Simulation summary

CaFe2SiP (I4mm), (100) surface, 3.9 Å film | HSE06 (remark: doubtful) | electron affinity 3.61 eV
FeRh₂Pt (P4/mmm), V_Pt×, simulation box of 32 atoms | SOGGA | density of states within about 0.4 eV of the Fermi level 1.087 states/eV per atom | spin polarisation near the Fermi level 6.51 % | net spin moment of the cell 31.62 μB | largest spin moment on one atom 3.122 μB
(001)-oriented Ti₂IrO₅ surface (C2/m), slab thickness = 9.7 Å | r2SCAN | surface energy 1.18 J/m²
CoPdGe2Si2 (R3m) | PBEsol | density of states within about 0.4 eV of the Fermi level 0.277 states/eV per atom
Y4As3Sb (Cmmm), neutral Y vacancy (next to 4 As and 2 Sb), 32-atom cell, from the pure elements | optB88-vdW (remark: doubtful: it includes the strain energy of another functional's geometry) | formation energy 5.41 eV
(100)-oriented SrCo₂Ga₂ surface (P4/nmm), slab thickness = 8.3 Å | optB88-vdW | theoretical band gap 0.00 eV
(100)-oriented Cd₂SnGeAs₄ surface (I4̄2m), slab thickness = 5.9 Å | HSE06 (remark: doubtful: it includes the strain energy of another functional's geometry) | surface energy 0.55 J/m²
Cs₃InBr₄ (I4/mmm) | HSE06 | shear modulus (Hill average) 5.44 GPa | Young's modulus (Hill average) 14.18 GPa | elastic constant C11 26.55 GPa | elastic constant C12 4.50 GPa | elastic constant C13 4.86 GPa | elastic constant C33 27.10 GPa
AuSn₂Sb (R3̄m) | TM | density of states within about 0.2 eV of the Fermi level 0.426 states/eV per atom | mean Fermi velocity 9.834 10⁵ m/s
ordered Hf₁.₅Zr₀.₅Ni₃ (Cm) | LDA (remark: doubtful: it includes the strain energy of another functional's geometry) | formation energy -0.44 eV per atom
BaPt4Si4, (100) film, about 13 Å thick (on the ordered crystal's own axes), with Pd for the outermost Pt | LDA | density of states within about 0.2 eV of the Fermi level 0.337 states/eV per atom
(100)-oriented K₂MgSnTe₄ surface (I4̄2m), slab thickness = 8.6 Å | SOGGA | electron affinity 3.98 eV
In₈Te₂Se₃S₃ (Cm), two-dimensional structure, 2L | r2SCAN+D3(BJ) | mean distance to the nearest neighbour 2.628 Å | height between the outermost atoms 14.18 Å | mean spacing of the layers 8.513 Å
TaW₅Mo (Fmm2) | HISS | density of states within about 0.2 eV of the Fermi level 0.288 states/eV per atom
(100)-oriented SrRh₂Zn₂ surface (I4/mmm), slab thickness = 10.6 Å | r2SCAN+D3(BJ)-ATM | work function 3.92 eV
(100)-oriented V₇Ge surface (I4/mmm), slab thickness = 8.4 Å | r2SCAN | mean distance to the nearest neighbour 2.469 Å | distance between the film's outermost nuclei 6.673 Å | shortest distance between two atoms 2.419 Å
Cu₆ZnGa (P6̄m2), Au_Cu (site 1 of 2), 1 of 18 replaced | r2SCAN+SOC | substitution energy -0.02 eV
YCu₄ (Fmmm), Sc_Y, 1 of 6 replaced | PBEsol | density of states within about 0.4 eV of the Fermi level 0.460 states/eV per atom
MgRh2Al (P4/mmm), Cd substituting for Mg, 1 in 8 | HSE06 | density of states within about 0.4 eV of the Fermi level 0.240 states/eV per atom
CaCu2Pd2Zn2 (Imm2) | optB88-vdW | density of states within about 0.4 eV of the Fermi level 0.290 states/eV per atom
ordered HfTe₀.₅Se₃.₅ (Pm) | PBEsol | volume 24.5 Å³ per atom
MgCoCrS₄ (Imma), Nb_Cr, 1 of 4 replaced | HSE06 | theoretical widest gap near the Fermi level 0.241 eV | theoretical gap between filled and empty levels 0.000 eV | net spin moment of the cell 11 μB | largest spin moment on one atom 3.103 μB
Zr2SeTe3 (Pm) | r2SCAN+D3(BJ) | density of states within about 0.2 eV of the Fermi level 0.158 states/eV per atom
(101)-oriented Sc₄Rh₅In surface (P4/mmm), slab thickness = 12.6 Å | HSE06 (remark: doubtful: it includes the strain energy of another functional's geometry) | surface energy 2.19 J/m²